| Compound | Symmetry | Case | Method | Remark | Result |
|---|---|---|---|---|---|
| β-Si3N4 | - | B–P defect pair (B_Si–P_Si), in its lowest form at each charge | HSE06 | the supercell may bias an open shell's anisotropy; not checked against measurements | dE_f/dε_∥ ((001) biaxial strain, tension positive, charge state +1, EF = E_VBM) 169 meV/%; minimum ∂E_form/∂ε over orientations, uniaxial tension along [100] with lateral relaxation, charge state +1, Fermi level at Ev 43 meV/%; formation energy change per unit tensile strain under [100] uniaxial stress, highest value over orientations, q = +1, EF at the valence band maximum 57 meV/% |
| cubic Sc2O3 | Ia-3 | vacancy of O next to a vacancy of Sc, in its lowest form at each charge | DD-r2SCAN | the supercell may bias an open shell's anisotropy; not checked against measurements | min. slope of formation energy vs. (001) biaxial tensile strain across orientational variants of the defect, q = -2, EF = VBM -104 meV/%; maximum dE_f/dε over defect orientations for biaxial tensile strain in the (001) plane, q = -2, EF at the VBM -63 meV/%; minimum ∂E_form/∂ε over orientations, uniaxial tension along [110] with lateral relaxation, charge state -2, Fermi level at Ev -65 meV/%; formation energy change per unit tensile strain under [110] uniaxial stress, highest value over orientations, q = -2, EF at the valence band maximum 4 meV/% |
| monoclinic HfO2 | P21/c | Mg on Hf's site next to N on O's site, in its lowest form at each charge | r²SCAN | the supercell may bias an open shell's anisotropy; not checked against measurements | slope of the defect formation energy versus biaxial strain in the (001) plane (tensile positive) for charge state 0 -7 meV/%; formation energy change per unit tensile strain under [100] uniaxial stress, defect charge 0 -46 meV/% |
| α-quartz GeO2 | P3121 | Al on Ge's site, in its lowest form at each charge | HSEsol | the supercell may bias an open shell's anisotropy; not checked against measurements | slope of the defect formation energy versus biaxial strain in the (001) plane (tensile positive) for charge state 0 -20 meV/%; minimum ∂E_form/∂ε over orientations, uniaxial tension along [100] with lateral relaxation, charge state 0 -14 meV/%; dE_f/dε for uniaxial stress ∥ [100] (ε > 0 in tension, q = 0, max. over orientations) 3 meV/% |
| rutile SnO2 | P42/mnm, #136 | N–N defect pair (N_O–N_O), in its lowest form at each charge | r²SCAN | the supercell may bias an open shell's anisotropy; not checked against measurements | dE_f/dε_∥ ((001) biaxial strain, tension positive, charge state -1, EF = E_VBM) -79 meV/%; minimum ∂E_form/∂ε over orientations, uniaxial tension along [100] with lateral relaxation, charge state -1, Fermi level at Ev -39 meV/%; formation energy change per unit tensile strain under [100] uniaxial stress, highest value over orientations, q = -1, EF at the valence band maximum 8 meV/% |
| α-Al2O3 | - | Al-site Pd, in its lowest form at each charge | DD-r2SCAN | the supercell may bias an open shell's anisotropy; not checked against measurements | dE_f/dε_∥ ((001) biaxial strain, tension positive, charge state -1, EF = E_VBM) -389 meV/%; strain derivative of the defect formation energy under uniaxial tension along [100], charge state -1, Fermi level at the VBM -137 meV/% |
| β-Ga2O3 | - | Ga-site Os, in its lowest form at each charge | DD-r2SCAN | the supercell may bias an open shell's anisotropy; not checked against measurements | dE_f/dε_∥ ((001) biaxial strain, tension positive, charge state +2, EF = E_VBM) -41 meV/%; strain derivative of the defect formation energy under uniaxial tension along [100], charge state +2, Fermi level at the VBM 10 meV/% |
| m-ZrO2 | - | Zr-site Tc, in its lowest form at each charge | DD-r2SCAN | the supercell may bias an open shell's anisotropy; not checked against measurements | slope of the defect formation energy versus biaxial strain in the (001) plane (tensile positive) for charge state 0 93 meV/%; formation energy change per unit tensile strain under [100] uniaxial stress, defect charge 0 -1 meV/% |
| MgO | - | Mg-site Hg, in its lowest form at each charge | r²SCAN | the supercell may bias an open shell's anisotropy; not checked against measurements | dE_f/dε_∥ ((001) biaxial strain, tension positive, charge state +2, EF = E_VBM) -173 meV/%; strain derivative of the defect formation energy under uniaxial tension along [110], charge state +2, Fermi level at the VBM -82 meV/% |
| hexagonal La2O3 | P-3m1 | interstitial H next to interstitial O, in its lowest form at each charge | DD-r2SCAN | the same atoms are lower as another defect; the pair may not be bound; the supercell may bias an open shell's anisotropy; not checked against measurements | dE_f/dε_∥ ((001) biaxial strain, tension positive, charge state +2, EF = E_VBM) -147 meV/%; minimum ∂E_form/∂ε over orientations, uniaxial tension along [100] with lateral relaxation, charge state +2, Fermi level at Ev -47 meV/%; formation energy change per unit tensile strain under [100] uniaxial stress, highest value over orientations, q = +2, EF at the valence band maximum -11 meV/% |
| bixbyite In2O3 | Ia-3, #206 | In-site Mo, in its lowest form at each charge | DD-r2SCAN | the supercell may bias an open shell's anisotropy; not checked against measurements | min. slope of formation energy vs. (001) biaxial tensile strain across orientational variants of the defect, q = +2, EF = VBM 1 meV/%; maximum dE_f/dε over defect orientations for biaxial tensile strain in the (001) plane, q = +2, EF at the VBM 39 meV/%; minimum ∂E_form/∂ε over orientations, uniaxial tension along [110] with lateral relaxation, charge state +2, Fermi level at Ev -16 meV/%; formation energy change per unit tensile strain under [110] uniaxial stress, highest value over orientations, q = +2, EF at the valence band maximum 17 meV/% |
| alpha-quartz SiO2 | P3221, #154 | As–F defect pair (As_Si–F_O), in its lowest form at each charge | HSE06 | not checked against measurements | dE_f/dε_∥ ((001) biaxial strain, tension positive, charge state -2, EF = E_VBM) -76 meV/%; minimum ∂E_form/∂ε over orientations, uniaxial tension along [100] with lateral relaxation, charge state -2, Fermi level at Ev -74 meV/%; formation energy change per unit tensile strain under [100] uniaxial stress, highest value over orientations, q = -2, EF at the valence band maximum -1 meV/% |